DFT results

compound & case & method & result \\
\hline
bare TiN(100) & reaction MoCl5 → MoCl4* + Cl*, 1.16 nm² cell & r2SCAN+rVV10 & Mo–Cl separation at the saddle point for the bond that breaks 3.46 Å; lower bound on the imaginary frequency of the transition state 65 cm-1; zero-point energy of the transition state less that of the separated reactants 0.03 eV \\
bare Ir(111) & reaction MoO2Cl* → MoO2* + Cl* (further dissociation; following MoO2Cl2 → MoO2Cl* + Cl*; the grafted Mo is bonded to three Ir of the surface), 1.02 nm² cell & r2SCAN+rVV10 & transition-state interatomic distance of the Mo–Cl bond broken in the reaction 3.38 Å; lower bound on the imaginary frequency of the transition state 48 cm-1 \\